DFT results

Calculations on trigonal AuPdS4V2 (No. 149) with GGA-PBEsol yield a density of states within about 0.4 eV of the Fermi energy of 0.438 states/eV per atom.